Simulation summary

According to HSE06, Sn2Si3C4Ge (Imm2) has a calculated band gap of 0.00 eV.

At the PBEsol level, a (11-20)-cut slab of KIrS2 (film thickness ~11 Å, plane indexed on the ordered lattice, Ag replacing the outermost K atoms) shows a calculated band gap of 0.47 eV.

According to MS-PBEl, neutral In on the Pd site (site 3 of 5) in ZrPd14In (P4/mmm, No. 123) (supercell of 32 atoms) has a density of states within about 0.4 eV of the Fermi level of 0.951 states/eV per atom.

At the TASK level, Bi2SSeI2 (Pm) shows a hole mass (harmonic mean over directions) of 1.568 m_e.

At the LDA level, Ca2MgSe3 (Immm, No. 71) shows a hole mass (harmonic mean over directions) of 0.389 m_e.

According to HSE06, YHOS (P2_1/m, No. 11) has a calculated widest gap near the Fermi level of 3.691 eV and a calculated gap between filled and empty levels of 3.691 eV.

According to HSE06, the (10-10) surface of Y3CuAl3Ge2 (P-62m) (6.0 Å film) has a density of states within about 0.2 eV of the Fermi level of 0.199 states/eV per atom.

At the r²SCAN level, a two-dimensional crystal of ordered Zr0.75Ti0.25Se2 (R-3m, No. 166) (1 ML) (remark: doubtful: it includes the strain energy of another functional's geometry) shows an energy of formation of -1.48 eV per atom.

At the LDA level, the (11-20) Al2BP2As surface (P3m1, No. 156) (film 3.7 angstroms in thickness) shows a calculated band gap of 1.62 eV.

According to WC, the (100) facet of Na2CrO4 (sodium chromate) (I-42m, No. 121) (film 13.8 angstroms in thickness) (remark: doubtful: it includes the strain energy of another functional's geometry) has a surface energy of 0.32 J/m².

According to HSE06+D3, a two-dimensional crystal of ReSeTe (P-1, No. 2) (2 layers thick) has a mean distance to the nearest neighbour of 2.514 Å, a height between the outermost atoms of 10.51 Å and a mean spacing of the layers of 6.773 Å.

According to HSE06, a neutral Se monovacancy (site 3 of 5) in Mo4SSe5Te2 (P1, No. 1) (supercell of 24 atoms) has a calculated widest gap near the Fermi level of 0.462 eV and a calculated gap between filled and empty levels of 0.462 eV.

At the LDA level, a neutral Al vacancy (5-fold site) in La2CuGa4Al3 (P-4m2) (30-atom cell, from the pure elements) (remark: doubtful: it includes the strain energy of another functional's geometry) shows a defect formation energy of 0.52 eV.

According to PBEsol, K replacing La in fergusonite lanthanum niobate (C2/c, No. 15) (site fraction 1/4) has a net spin moment of the cell of 1.963 μB and a largest spin moment on one atom of 0.472 μB.

According to HSE06, neutral Mg on the Ag site in MgAg2GeTe4 (I-42m, No. 121) (supercell of 32 atoms) (remark: doubtful) has a calculated widest gap near the Fermi level of 0.660 eV.

At the HSE06 level, the (11-20) KBiSeTe surface (R3m, No. 160) (film 10.9 angstroms in thickness) shows a calculated band gap of 1.76 eV.